At the LAK on r2SCAN geometries level, a Zn atom (bonded to 4 O at 1.85 to 2.09 Å) in amorphous phase of In-Ga-Zn-O with 2:1:3 cation stoichiometry (quenched structure 5, no defects) (remark: such values missed their lab check; a learned potential made the glass) shows a ⁶⁷Zn quadrupolar coupling constant C_Q of -31.9 MHz.
According to binary-encounter-Bethe (BEB) theory on G0W0 levels//ωB97X-D3(BJ), gaseous Ge(SiH3)3 (name: tris(silyl)germanium) (remark: not checked against measurements) has an electron ionization (EI) cross-section peak energy of 55 eV.
At the HSE level, Rh incorporated on the Sn sublattice in cassiterite (SnO₂) (charge 0, spin 1/2, about D2h symmetry, nucleus: Sn with 6 O at 2.05 to 2.10 Å, 3.7 Å from the atom with the most spin, mean of 4 alike) shows a local spin population from Voronoi analysis of -0.001 electrons, a l = 0 projected spin population in the atom's PAW sphere of -0.001 electrons and an integrated p spin density inside the atomic PAW sphere of -0.001 electrons.
According to RPBE//r2SCAN+rVV10, rearranged bare β-Ga₂O₃(010) after HBr adsorption to a coverage of 7.3 nm⁻² (1.37 nm² supercell) (remark: a rebuilt layer, which a real surface needn't reach) has a change in vacuum level on surface modification, aligned to the potential in the slab interior of 0.03 eV.
At the PBEsol on r2SCAN geometries level, Ir migration by the vacancy mechanism in NiSi [Pnma] (starting from Ir on Si's site and a vacancy of Si, whose lowest pair has Ir moved to Ni's site, axes b < a < c) (remark: not checked against measurements; the host rearranges differently round the pair and the lone vacancy) shows an impurity–vacancy binding energy (positive if attractive) of 0.85 eV.
According to B3LYP-D4/C-PCM, the second transition state in the aqueous cleavage of the Si-P bond of SiH2(OH)-PH2 (a cluster model of phosphorus-doped silicon) by HF with H3O⁺ (3 further explicit waters, etchant at 1 mol/L, its parts already together, associative path; at this point: H transfer) has a Si-P bond distance (bond to the leaving group) of 2.296 Å and an unsigned wavenumber of the imaginary mode of 1061 cm-1.
According to HSE, Mg incorporated on the Zr sublattice adjacent to Ta incorporated on the Zr sublattice in baddeleyite (ZrO₂) (charge -2, spin 1/2, about C1 symmetry, nucleus: O with 3 Zr at 2.13 to 2.27 Å and 1 Ta at 2.19 Å, 2.19 Å from the atom with the most spin) has a ¹⁷O principal hyperfine coupling constant (smallest in magnitude) of 3.70 MHz, a ¹⁷O HFC principal value Aii (second largest in magnitude) of 5.35 MHz, a largest-magnitude principal value of the ¹⁷O hyperfine tensor of -7.03 MHz and a core-polarisation term of the isotropic ¹⁷O HFCC of 1.57 MHz.
According to HSE06-D3(BJ) on r2SCAN+rVV10 geometries, a bilayer of MoSSe (S-Mo-Se from the bottom) on MoSSe (Se-Mo-S from the bottom) midway between AbA BcB and AbA CaC stacking (under a vertical pressure of 4 GPa, sites lettered from the bottom, anions in capitals) (remark: not checked against measurements; sensitive to the layer spacing, which this method didn't relax) has a ΔH relative to AbA BcB of 51.64 meV per unit cell.
At the rev-vdW-DF2//r2SCAN+rVV10 level, the etch step (*O)2SiF2 + HCl(g) → (*O)SiClF2 + *OH (HCl breaking the Si-O back bond; once the site has reacted with 1 HF) on α-cristobalite SiO2(101) with 4.9 NH2 per nm² (1.63 nm² cell) (remark: not checked against measurements; the surface is metastable, as it has a lower form) shows an energy of the product state with respect to the non-interacting reactants of 0.48 eV and an energy change on forming the product from the separated reactants at the most favourable site identified of 0.01 eV.
At the harmonic transition-state theory on rev-vdW-DF2 level, the reaction Ti(NH2)Cp2* + H* → Ti(NH2)(Cp)* + CpH* on N/Ti-terminated TiN(100) (remark: this method missed its lab check on barriers; the saddle is only one stage's, and another may be higher; the barrier may be far too high, as the path may not begin at the reactant's lowest pose; DFT didn't follow the whole path) shows a log10 k_fwd (s⁻¹ per site, unit coverages) at 200 °C of 1.9, a log10 k_fwd (s⁻¹ per site, unit coverages) at 300 °C of 3.8, a log10 k_fwd (s⁻¹ per site, unit coverages) at 400 °C of 5.0 and a log10 of the backward rate constant in site⁻¹ s⁻¹ at 300 °C and unit coverages of 5.8.
According to CCSD(T)//ωB97X-D3(BJ), the gas-phase protolysis TiCpCl3 + N2H4 → Ti(NH2NH)Cl3 + CpH (remark: the same calculation in ωB97M-V missed its lab check on transition metals' reaction enthalpies) has a reaction enthalpy ΔHr (298 K) of 36.4 kJ/mol.
According to PBE0-D3(BJ)/SMD//B3LYP-D4, the reaction HF + Al(NH₂)₂(NH₃)(NHAl(NH₂)₂(NH₃)) → AlF(NH₂)₂(NH₃) + Al(NH₂)₃(NH₃) in aqueous solution (undissociated species, c = 1 mol/L, pure H2O as implicit solvent only) (remark: checked against only a few measurements; the continuum hydrates HF too weakly) has a ΔrG(25 °C) of -105.7 kJ/mol.
At the HSE06 on r2SCAN geometries level, nickel interstitial in amorphous Zr₂Al₂O₇ (charge state +2, averaged over cells) (remark: not checked against measurements; a learned potential made the glass) shows an Em for migration 10 Å away from the lowest-energy site of 2.68 eV.
At the ωB97M-V/SMD//B3LYP-D4 level, the second intermediate in Si–O bond cleavage of Si(OH)₃-OSi(OH)₃ (SiO₂ cluster model) by HF in water (1 further explicit water, etchant at 1 mol/L, associative path; at this point: adduct) shows a WBI(Si–O_leaving) of 0.66, an IAO partial charge of the central Si of 1.94 e, a q_IAO(leaving O) of -1.03 e and a Si-F WBO (newly formed bond) of 0.52.
According to HSE, an N vacancy complexed with added oxygen near the interface of a Si₂N₂O film with its Si(001) substrate (depth in Si = 0.2 Å, relative to interface 1) (remark: one site in one model; shallow levels aren't counted) has an equilibrium trap charge state with EF at Ev of Si of 1 e and a thermodynamically stable charge state for EF at the Si CBM of 0.00 e.
According to HSE06 on r2SCAN geometries, cleavage on the (110) plane of BeTe [F-43m] (cut between atomic planes 2.00 Å apart, with Be and Te outermost on both sides) (remark: not checked against measurements) has a Griffith work of fracture after relaxation in a 1×1 in-plane cell (both fracture surfaces together) of 0.895 J/m².
At the r²SCAN level, Si incorporated on the La sublattice adjacent to Sr incorporated on the La sublattice in A-type La₂O₃ (charge 0, atom: Sr with 7 O at 2.41 to 2.90 Å, part of the defect) shows a ground-state partial charge on strontium from Bader analysis of 1.58 e.
According to HSE, Si incorporated on the Hf sublattice adjacent to Si incorporated on the Hf sublattice in ferroelectric orthorhombic HfO₂ (charge -1, spin 1/2, about C1 symmetry, nucleus: Si with 6 O at 1.79 to 1.87 Å, part of the defect, 3.12 Å from the atom with the most spin) (remark: this charge is never the stable one; the electron may be partly the host's own; the isotropic part lacks core polarization) has an A_iso(²⁹Si) of -37.8 MHz and an anisotropic ²⁹Si hyperfine constant b (A∥ = a + 2b) of -1.90 MHz.
At the rev-vdW-DF2 level, CH₃CH₂I adsorbed on Ru(0001) precovered with 2,4-dimethylpentadienyl at 1.3 per nm² (1.59 nm² cell, dmpd: 2,4-dimethylpentadienyl) shows a shortest adsorbate-to-substrate I–Ru bond distance of 2.69 Å, a C–H bond length in the adsorbate of 1.10 Å, an internal C-C bond length of the adsorbate of 1.50 Å and a C–I bond length in the adsorbate of 2.31 Å.
According to HSE, monoclinic P21/c Hf₀.₇₅Zr₀.₂₅O₂ with 12.5% cation-site Ga doping and 3.12% of O sites vacant for charge compensation (fully relaxed, single Hf₂₁Zr₇Ga₄O₆₂ SQS) has an εr^S (static, mean) of 17.8, a smallest eigenvalue of the static εr tensor at zero strain change of 15.0, an ε2^S (static, ε1^S ≤ ε2^S ≤ ε3^S, principal values) of 18.3 and a highest principal static k value at fixed strain of 20.2.
According to r2SCAN ΔSCF, an In atom (with a share of the trapped electrons; neighbours O at 2.09, 2.13, 2.17 and 2.32 Å; nearest metal Ga at 2.59 Å; 1.65 Å from the defect) at an O vacancy (charge 0; the missing O was bonded to 3 In and 1 Ga; nearest metals In at 1.7 Å, Ga at 2.1 Å, In at 2.3 Å, In at 2.4 Å and Ga at 3.0 Å) in amorphous indium gallium oxide with an atomic In:Ga ratio of 1:2 (remark: not checked against measurements; a learned potential made the glass) has a ΔEB(In 3d) with respect to the pristine-film In average of -0.36 eV.
According to LAK on r2SCAN geometries, an O atom (bonded to 3 Ga at 1.84 to 1.98 Å) in amorphous gallium zinc oxide with an atomic Ga:Zn ratio of 2:1 (quenched structure 3, no defects) (remark: such values missed their lab check; a learned potential made the glass; the sign means little, as η is near 1) has a ¹⁷O quadrupolar coupling constant C_Q of -3.87 MHz.
At the r2SCAN+rVV10 level, single-layer CuGaP₂Se₆ with the CuInP₂S₆ structure (upward-pointing dipole, relaxed from a polar starting structure) (remark: not checked against measurements; another form is lower than the polar one) shows a valence-band maximum (VBM) at Γ vs. vacuum above the slab of -5.577 eV and a vacuum-aligned CBM at the Gamma point (top-side vacuum reference) of -4.342 eV.
At the harmonic transition-state theory on optB88-vdW//rev-vdW-DF2 level, SiHCl₃* → SiHCl₂* + Cl* on the Si-terminated CoSi₂(111) surface with 1.3 iPr-amd/nm² preadsorbed (1.49 nm² cell, iPr-amd: N,N'-diisopropylacetamidinate) (remark: the same calculation in rev-vdW-DF2 missed its lab check on clean surfaces' barriers) shows a log10 of the rate constant of the forward reaction in s⁻¹ at 200 °C of 1.5, a log10 of the rate constant of the forward reaction in s⁻¹ at 300 °C of 3.3, a log10 of the rate constant of the forward reaction in s⁻¹ at 400 °C of 4.6, a log10 of the backward rate constant in site⁻¹ s⁻¹ at 300 °C and unit coverages of -3.9 and a log10 of the reactive sticking coefficient at 300 °C, neglecting site blocking by the layer of -8.1.
According to r2SCAN with HSE06 band edges, the B interstitial in ceria (CeO₂) [Fm3̄m] (remark: a lower state may be missing; a further charge may be stable) has a most positive stable charge state of 3 e and a lower end of the stable charge-state range of 1 e.
At the r2SCAN on r2SCAN+rVV10 geometries level, a surface O atom (bonded to Zn, and to C of the adsorbate; accepting an H bond from O; 0.6 Å above the adsorbate-free surface's top heavy atom) beside intact adsorbed CO2 on hydroxylated wz-ZnO(0001) (5.6 μ-OH nm⁻²) (surface coverage 0.92 nm⁻²) (remark: the slab has an unscreened polarization field; a bond of the surface opens) shows an initial-state Bader charge of O (no core hole) of -1.25 e and a Bader charge of O with the core hole (hole charge included) of -0.73 e.
According to r2SCAN on r2SCAN+rVV10 geometries, an O atom (bonded to H and C, and to Pt of the surface) of intact adsorbed iPrOH on clean Pt(111) (surface coverage 0.94 nm⁻²) has an initial-state Bader charge of O (no core hole) of -1.12 e, a Bader charge of O with the core hole (hole charge included) of -0.81 e and an increase in the adsorbate's Bader electron population with the core hole (an overestimate of the charge transfer) of 0.38.
At the LAK ΔSCF on r2SCAN geometries level, an N atom (bonded to 1 Ta at 1.97 Å and 2 Hf at 2.02 to 2.08 Å; 0.2 Å from the defect's centre; 1.9 Å into the monoclinic HfO2(001) from the electrode's outer plane) at an O vacancy (2.0 Å into the monoclinic HfO2(001) from the electrode's outer plane) in a stack of monoclinic HfO2(001) between TaN(001) electrodes (remark: atoms' shifts narrowly missed their lab check; one small model of the interface; the stack has a lower, rebuilt form; atoms move off their sites) shows a ΔBE (N 1s, same atom, with defect minus without) of -0.48 eV.
According to r²SCAN, a silicon vacancy close to the Si(001)/Al₂O₃ interface (1.8 Å into the Si from interface 2, the lower (001) face of Si against Al2O3, at a site bonded to 4 Si, Fermi level at the VBM of Si, against Si) (remark: one site in one model; includes a wider rearrangement of the stack; not converged with the cell's size; not checked against measurements) has an E^f (q = +2) of 2.63 eV.
At the r2SCAN on HSE06 geometries level, O incorporated on the N sublattice adjacent to Zr incorporated on the Al sublattice in AlN (aluminum nitride) (charge -1, spin 1/2, about Cs symmetry, nucleus: Al with 4 N at 1.85 to 1.89 Å, 3.32 Å from the atom with the most spin, mean of 2 alike) shows a quadrupole coupling constant CQ(²⁷Al) of -2.37 MHz and a local spin population from Voronoi analysis of 0.006 electrons.
According to LAK on r2SCAN geometries, an O atom (bonded to 3 In and 1 Ga; to 3 In and 2 Ga without the defect; 2.93 Å from the defect) at an O vacancy (charge +2; the missing O was bonded to 3 Ga; nearest metals Ga at 2.2 Å, Ga at 2.5 Å, Ga at 2.6 Å, Ga at 2.8 Å and Ga at 3.1 Å) in amorphous indium gallium oxide with an atomic In:Ga ratio of 2:1 (remark: such values missed their lab check; a learned potential made the glass; the structure isn't a minimum in HSE06) has a ¹⁷O quadrupolar coupling constant C_Q of 2.25 MHz.
According to HSE, Rh incorporated on the In sublattice in InP (indium phosphide) (ground-state configuration in each charge state) has a one third of the trace of the isotropic elastic dipole tensor, Tr(P)/3, in the -1 charge state with the Fermi energy at the valence-band edge (positive if the defect expands the lattice) of -6.0 eV.